DFT results

Compound  Case  Functional  Result
bare ruthenium(0001)  methoxo(methyl)bis(methylcyclopentadienyl)hafnium adsorbed on a full inhibitor layer of butanethiol (bound by BuSH → C4H9S* + ½ H2; 5.7 per nm²), less one molecule per cell,, 1.57 nm² cell  r2SCAN+rVV10  shortest distance from the molecule's H to an inhibitor's H 2.20 Å; height of the precursor's Hf above the undisturbed layer's top heavy atom 2.4 Å; net Bader charge of the adsorbed molecule 0.01 e
bare tungsten(110)  pentakis(dimethylamido)tantalum adsorbed on a full inhibitor layer of (dimethylamino)trimethylsilane (bound by SiMe3(NMe2) → SiC5H14N* + ½ H2; 2.0 per nm²), 1.48 nm² cell  r2SCAN+rVV10  shortest distance from the molecule's H to an inhibitor's H 2.12 Å; height of the precursor's Ta above the undisturbed layer's top heavy atom 3.1 Å; net Bader charge of the adsorbed molecule 0.00 e